Crystal	Case	Theory	Remark	Intra-adsorbate Co–Cl bond length [Å]
Co(tmeda)(CH3)Cl adsorbed on Co(0001)	tmeda: tetramethylethylenediamine	rev-vdW-DF2	some starts fell apart, so it may be short-lived	2.32